DFT results

Compound & Case & Theory & Remark & Isotropic ¹⁰³Rh hyperfine coupling a [MHz] & Axial ¹⁰³Rh hyperfine coupling b (A∥ = a + 2b) [MHz] \\
\hline
sapphire (aluminum(III) oxide) & point defect Rh_Al, charge +1, spin 1/2, about C1 symmetry, nucleus: Rh with 6 O at 1.94 to 1.98 Å, part of the defect and with the most spin & r2SCAN on HSE06 geometries & transition-metal guests' couplings missed their lab check; the orbital term is left out, and may be large & 42.9 & -20.0 \\